First-principles data

MnNiAsBr [P3m1], at 4 GPa by PBEsol → cell length a 3.492 angstrom, unit-cell edge length c 6.066 angstrom, mass density 6.958 g/cm³, average nearest-neighbor distance 2.439 angstrom